First-principles data

At the DFT-PBEsol level, Co4Zn in I4/m (under 4 GPa) (remark: without LO-TO splitting) shows a highest-frequency Γ mode without LO–TO splitting of 283 cm^-1.
At the PET-OMat-S (machine-learned potential) level, MnFe2Si3 in Cmmm shows a lowest zone-center optical phonon frequency (negative if imaginary) of 177.7 cm^-1.
At the DFT-HSE06 level, NaRhS2 in P-3m1 shows a theoretical direct band gap of 2.315 eV.
According to SCAN+rVV10, α-As2Te3 (-4.5% strain applied along the [001] axis) has a strain energy E_s of 7.082 meV/atom and a stress along the uniaxial loading direction (positive for tension) of -1.716 GPa.